Calculated properties

Ag₃Pd in Pm-3m, (111) surface, 4.7 Å thick layer | GGA-PBE (remark: doubtful) | density of states within about 0.2 eV of the Fermi level 0.413 states/eV per atom
MoReS₃Te in P3m1, Bi_Te center, substituted fraction x = 1/4 | PET-MAD-S 1.6 (machine-learned potential) (remark: doubtful: it includes the strain energy of another functional's geometry) | substitution energy -0.07 eV
tin carbide in P6₃mc | HSE06 | calculated widest gap near the Fermi level 1.799 eV | calculated gap between filled and empty levels 1.799 eV
K₂Y₂SO₃ in Pm | MACE-MPA-0 (machine-learned potential) | transverse speed of sound in a polycrystal 2.903 km/s | elastic Debye temperature 358.7 K
PbCdTe2 in R-3m, (11-20) surface, 6.6 Å film | GGA-PBE (remark: doubtful: it includes the strain energy of another functional's geometry) | surface energy 0.31 J/m2
Nb2W2SSe7 in Pm | r²SCAN | density of states within about 0.4 eV of the Fermi level 0.374 states/eV per atom
HfZrNbN3 in P3m1, (11-20) surface, 8.0 Å film | r²SCAN | work function 3.29 eV
CuAu-ordered GaAlAs2 in P-4m2, neutral Ga vacancy, 32-atom cell | LDA (remark: doubtful: the moment doesn't fit the electron count, so bands are partly filled on this k-mesh) | calculated widest gap near the Fermi level 0.625 eV | calculated gap between filled and empty levels 0.000 eV